Crystal	Symmetry	Method	Net magnetic moment [μB/atom]
La2WN3	C2/c	r2SCAN	0.00